Simulation summary

ZnO, silver-for-zinc substitution (AgZn), charge +1, spin 1, about Cs symmetry, nucleus: O with 3 Zn at 1.95 to 2.00 Å and 1 Ag at 2.09 Å, 2.09 Å from the atom with the most spin, mean of 2 alike
functional: DD-PBE0 on HSE06 geometries
isotropic part of the ¹⁷O hyperfine tensor: -11.2 MHz
oxygen-17 anisotropic hyperfine constant b, defined by A∥ = a + 2b: -13.2 MHz
¹⁷O quadrupole coupling constant: -2.52 MHz
spin density integrated over the atom's Voronoi cell: 0.195 electrons

hydroxylated monoclinic ZrO2(-111), with 4.5 bridging OH per nm², reaction O-H* + Ru(tmm)(CO)3 → O-Ru(CO)3(tmm·H)* (Ru(tmm)(CO)3 = tricarbonyl(trimethylenemethane)ruthenium) at a full inhibitor layer of 3-hexyne (bound by hexyne + H* → C6H11*; 3.0 per nm²), less one molecule per cell,, 1.33 nm² cell, gas at 10 Pa
functional: transition-state theory on optB88-vdW//r2SCAN+rVV10
remark: not checked against measurements; the product can fall back, so it assumes a further step that takes 1 s; the reference layer relaxed to a lower form; with estimated vibrations
log10 of the net rate per site in s⁻¹ at 150 °C, for this reaction in the absence of competing ones: -8.7
log10 of the net rate per site in s⁻¹ at 250 °C, for this reaction in the absence of competing ones: -9.3
log10 of the net rate per site in s⁻¹ at 350 °C, for this reaction in the absence of competing ones: -9.9

α-Al2O3 in R-3c, F on O's site next to Mg on Al's site, in its lowest form at each charge
functional: HSE
remark: the pair may not be bound; not checked against measurements
shift of the defect formation energy on -1.5% hydrostatic volume change, q = -2, Fermi level pinned at the valence band maximum: 270 meV
shift of the defect formation energy on +1.5% hydrostatic volume change, q = -2, Fermi level pinned at the valence band maximum: -275 meV
ΔE_form (-2% biaxial strain, (001) plane, q = -2, E_F at VBM): 452 meV
formation enthalpy change of the defect in charge state -2 with uniaxial loading along [100] to -1% strain, preferred orientation, Fermi energy at the valence-band edge: 63 meV
formation enthalpy change of the defect in charge state -2 with uniaxial loading along [100] to +1% strain, preferred orientation, Fermi energy at the valence-band edge: -198 meV

gaseous MoPhCl4, name: tetrachloro(phenyl)molybdenum
functional: ωB97M-V//ωB97X-D3(BJ)
remark: not checked against measurements
AIE (cation rearranges): 7.58 eV

surface decomposition of CH₃I* to CH₃* + I* on the Al termination of Al₃Ta(110)
functional: RPBE//rev-vdW-DF2
activation energy from the adsorbed reactant: 0.66 eV
E_TS relative to the gas-phase reactant: 0.62 eV

Mg in place of Hf at the 180° domain wall on (010) in polar orthorhombic (Pca21) Hf0.5Zr0.5O2, with the tetragonal pattern kept and the polar layers in register, cations ordered in planes that alternate along c, charge -2, defect at (0, 0, 0) of the non-polar parent's cell, one defect per 53 Å² of wall
functional: HSE06 on r2SCAN+rVV10 geometries
remark: not checked against measurements; uncorrected for its images' field, which can attract the wall
magnitude of ΔE between the domains on either side of the wall: 0.003 eV

gas-phase reaction Ti(MeCp)H3 → Ti(MeCp)H2 + H
functional: ωB97M-V//PBE0-D3(BJ)
remark: not checked against measurements
bond dissociation enthalpy, ΔH_298: 230.3 kJ mol⁻¹
Gibbs free energy of reaction at 298 K and 1 bar: 191 kJ mol⁻¹
Gibbs free energy of reaction at 500 K and 1 bar: 163 kJ mol⁻¹
Gibbs free energy of reaction at 700 K and 1 bar: 135 kJ mol⁻¹

layered hexagonal GaN co-doped with 12.5 cat% Mg and 12.5 cat% Zr, held flat, zero stress, one Ga₃₆Mg₆Zr₆N₄₈ special quasirandom structure (SQS)
functional: DFT-LDA
remark: not checked against measurements
unit-cell parameter a: 3.372 angstrom
unit-cell dimension along the c axis: 4.593 angstrom

glassy InGaZnO₄, O atom (bonded to 1 In and 2 Ga; 3.11 Å from the defect) (the higher in coupling of 2 such) at an O vacancy holding one H (charge -1; as H on metal; the missing O was bonded to 3 In and 1 Zn; nearest metals Zn at 1.6 Å, In at 1.9 Å, In at 2.4 Å, In at 2.4 Å and Ga at 3.5 Å)
functional: r²SCAN
remark: such values missed their lab check; a learned potential made the glass; metals trap two of the electrons, and in HSE06 such forms are almost never as stable as charge +1
C_Q (e²qQ/h) of ¹⁷O: 5.21 MHz
quadrupolar asymmetry parameter η_Q: 0.38

amorphous HfO2 with 6.7 OH per nm², Cl atom (in Cl5Si2; bonded to Si; one of 5 alike) of reacted Si2Cl6 (split into Cl5Si2 (on O) and Cl (with no bond to the surface)), coverage 0.84 per nm²
functional: r2SCAN+rVV10
remark: one small patch, and a learned potential made the glass; other products may be lower
r(Cl-Si): 2.04 angstrom
vertical distance above the highest heavy atom of the adsorbate-free surface: 2.4 angstrom

a 2-atom W cluster on α-cristobalite SiO2(101) with 4.9 Cl per nm², lowest form found, unreacted with the surface
functional: HSE06+D3(BJ)//r2SCAN+rVV10
remark: the same calculation in r2SCAN+rVV10 missed its lab check; rests on an intact structure that is metastable against reacting with the surface
−E_form per atom of the adsorbed cluster, relative to isolated adatoms (positive = stable): 1.67 eV
reaction energy for cluster(N) → cluster(N−1) + isolated adatom, all adsorbed: 3.35 eV
average energy per atom needed to remove all atoms of the cluster from the surface to vacuum as free atoms: 2.13 eV

WSi₂ in No. 139, sodium-for-silicon substitution (NaSi), element-rich limits at μ_i = μ_i(pure element) or where a vacancy formation energy reaches zero, other compounds neglected
functional: PBEsol on r2SCAN geometries
remark: not checked against measurements; may not be converged with the cell's size
defect formation energy of dissolved Na, W-rich chemical potentials, bulk Na reference: 2.93 eV
defect formation energy of dissolved Na, Si-rich chemical potentials, bulk Na reference: 3.60 eV

bare Ru(0001), tetrakis(tert-butoxo)hafnium adsorbed, 1.57 nm² cell
functional: optB88-vdW//r2SCAN+rVV10
remark: not checked against measurements
non-dissociative adsorption energy (negative if bound): -2.38 eV

CHCHC adsorbed on Rh(111) precovered with 2.0 CN per nm², 1.01 nm² cell
functional: r2SCAN+rVV10//rev-vdW-DF2
remark: the same calculation in rev-vdW-DF2 missed its lab check on clean surfaces; the slab's lower magnetic state isn't used
E_f (vs. CH₄(g), H₂(g)): 3.34 eV
adsorption energy penalty vs. the clean surface (positive = weaker binding): 0.01 eV

Heusler Ni₂TiSn, crystal structure from r2SCAN
functional: r2SCAN + Boltzmann transport with a constant relaxation time
remark: this method missed its lab check on Hall coefficients for a constant mean free path; the lattice has imaginary phonons at 295 K in one or more functionals
ordinary R_H at 295 K (low-field limit, negative if electron-like): 1.81 ×10⁻¹⁰ m³/C

a regular Si-N bond near the interface of nitrided SiO2 on 4H-SiC(11-20), 0.8 Å into the 4H-SiC from interface 1, total charge 0, reaction: among the atoms of Si-N + H2O, a step that breaks Si-O and O-H and forms Si-O, Si-O and N-H
functional: r2SCAN+rVV10
remark: one path at one site in one model; not checked against measurements
reaction energy, ΔE: 0.58 eV

diamond (C), divacancy (VC–VC), most favourable atomic arrangement for each defect charge
functional: DD-r2SCAN
remark: the spin is unsure
charge-state -1 relaxation volume, Fermi level pinned to the valence band edge: 0.1 Å³
relaxation volume in charge state -1 with the Fermi level at the conduction band minimum: -0.8 Å³
lowest (most negative or least positive) strain derivative of the formation energy among defect orientations, (001) biaxial tension, charge state -1, Fermi level at the valence band maximum: -43 meV/%
upper bound over defect orientations of the formation energy change per unit tensile biaxial strain in the (001) plane, charge -1, Fermi level at VBM: 17 meV/%
dE_f/dε for uniaxial stress ∥ [110] (ε > 0 in tension, q = -1, E_F = E_VBM, min. over orientations): -58 meV/%
strain coefficient of the formation energy (tension positive) for uniaxial loading along [110] with free lateral relaxation, most positive over orientations, charge -1, Fermi level at E_V: 20 meV/%

thermal ALD of RuSi on Ru/Si-terminated CsCl-type RuSi(110) from Ru(tmm)(CO)3, then SiH4, doses: 10 Pa for 2 s then 100 Pa for 10 s, with 5 s purges, tmm: trimethylenemethane
functional: a mean-field microkinetic model on r2SCAN+rVV10//rev-vdW-DF2 (worse than guessing on published processes)
remark: this model missed its lab check; the model has no sink for the precursor's carbon, so any that stays limits growth; no growth of RuSi, with solid SiC favoured; that may be false, as this functional puts deposition too far uphill; not yet steady
net areal density of Ru atoms added per cycle at 200 °C: 0.00 atoms/nm²
net areal density of Si atoms added per cycle at 200 °C: 0.0054 atoms/nm²
net areal density of Ru atoms added per cycle at 300 °C: 0.00 atoms/nm²
net areal density of Si atoms added per cycle at 300 °C: 0.00 atoms/nm²
net areal density of Ru atoms added per cycle at 400 °C: 0.00 atoms/nm²
net areal density of Si atoms added per cycle at 400 °C: 0.0066 atoms/nm²

gas-phase dissociative electron attachment e⁻ + SiF3(dmp) → SiF3⁻ + dmp, dmp: 3-dimethylaminopropyl
functional: B2GP-PLYP-D3(BJ)//ωB97X-D3(BJ)
remark: not checked against measurements
thermochemical threshold E_th(0 K): 2.00 eV

AlH(CH3)Cl adsorbed on Al-terminated RuAl(100)
functional: optB88-vdW//rev-vdW-DF2
remark: the same calculation in rev-vdW-DF2 missed its lab check on binding energies
Gibbs adsorption energy within the harmonic approximation at 200 °C and 10 Pa: -0.89 eV
Gibbs adsorption energy within the harmonic approximation at 300 °C and 10 Pa: -0.61 eV
Gibbs adsorption energy within the harmonic approximation at 400 °C and 10 Pa: -0.33 eV

atomic nitrogen adsorbed on CoSi(100) exposing both Co and Si atoms
functional: rev-vdW-DF2
minimum adsorbate–surface N–Si distance: 1.72 angstrom
minimum adsorbate–surface N–Co distance: 2.04 angstrom

pristine Cu(111), reaction RuCp2 → C10H9Ru* + H* (by C-H scission; RuCp2 = bis(cyclopentadienyl)ruthenium) at a full inhibitor layer of pyridine (bound by pyridine → C5H4N* + ½ H2; 4.7 per nm²), 1.48 nm² supercell, gas pressure 10 Pa
functional: transition-state theory on r2SCAN+rVV10
remark: not checked against measurements; from a constrained structure, not a true saddle; the final products' energy is unknown; the inhibitors move aside, over an unknown barrier; with estimated vibrations
log10 of the net rate per site in s⁻¹ at 150 °C, for this reaction in the absence of competing ones: -47.3
log10 of the net rate per site in s⁻¹ at 250 °C, for this reaction in the absence of competing ones: -38.2
log10 of the net rate per site in s⁻¹ at 350 °C, for this reaction in the absence of competing ones: -32.0

t-phase ZrO₂ (space group P42/nmc) with 9.38 cation% Y and 9.38 cation% V, zero stress, one Zr₂₆Y₃V₃O₆₄ special quasirandom structure (SQS)
functional: r2SCAN+rVV10
V/N_cation: 33.93 Å³

the reaction CCHCH2CH(O)CHC* → CCHCH(O)CH2CC* + H* on W(110)
functional: r2SCAN+rVV10//rev-vdW-DF2
remark: the same calculation in rev-vdW-DF2 missed its lab check
activation energy from the adsorbed reactant: 0.48 eV

gas-phase dissociation BMe3(NCMe)⁺ → BMe2(NCMe) + CH3⁺, NCMe: acetonitrile
functional: ωB97M-V//ωB97X-D3(BJ)
remark: not checked against measurements
D(0 K): 4.29 eV

electron-attachment-induced fragmentation of vapor-phase MoOS₂ into MoOS⁻ and neutral S
functional: B2GP-PLYP-D3(BJ)//ωB97X-D3(BJ)
remark: not checked against measurements
thermochemical threshold E_th(0 K): 2.41 eV

CH₃I adspecies on the Si termination of Mo₃Si(110)
functional: rev-vdW-DF2
remark: this method missed its lab check on binding energies
Gibbs adsorption energy within the harmonic approximation at 200 °C and 10 Pa: 0.37 eV
Gibbs adsorption energy within the harmonic approximation at 300 °C and 10 Pa: 0.59 eV
Gibbs adsorption energy within the harmonic approximation at 400 °C and 10 Pa: 0.81 eV

the gas-phase reaction Sr(Me-amd)2 → Sr(Me-amd) + Me-amd, Me-amd: N,N'-dimethylacetamidinato
functional: a collision-limit estimate on PBE0-D3(BJ)
remark: not checked against measurements
log10 of the upper limit to the high-pressure-limit rate constant (s⁻¹) at 200 °C: -21.7
log10 of the upper limit to the high-pressure-limit rate constant (s⁻¹) at 300 °C: -14.4
log10 of the upper limit to the high-pressure-limit rate constant (s⁻¹) at 400 °C: -9.2

amorphous In-Ga-Zn oxide (In:Ga:Zn = 4:2:3), O atom (bonded to 1 In, 1 Ga and 1 Zn at 1.84 to 2.13 Å), defect-free, quenched sample 3
functional: r²SCAN
remark: such values missed their lab check; a learned potential made the glass
C_Q (e²qQ/h) of ¹⁷O: 4.41 MHz
quadrupolar asymmetry parameter η_Q: 0.41

B2 NiAl in Pm-3m
functional: RPBE//rev-vdW-DF2
ΔH_f(298 K), harmonic approximation: -0.634 eV atom⁻¹

Si, lithium–oxygen complex (Liᵢ–Oᵢ), charge +1, Cs symmetry, local vibrational mode: the 3rd highest of 4, mainly a stretch of O-Li
functional: HSE06 at r2SCAN's lattice
harmonic frequency calculated in the 64-atom host supercell with one k-point: 578 1/cm

atomic H overlayer on Si-terminated TiSi₂(111), Strukturbericht type C54, A = 1.36 nm²
functional: optB88-vdW//rev-vdW-DF2
remark: not checked against measurements; the surface itself rearranges; lies above a mixture of thinner and denser layers in rev-vdW-DF2
E_form per adsorbate (mean, 6.6 nm⁻², H₂(g) reference): -0.19 eV
E_form per adsorbate (mean, 8.8 nm⁻², H₂(g) reference): -0.14 eV
E_form per adsorbate (mean, 11.0 nm⁻², H₂(g) reference): -0.12 eV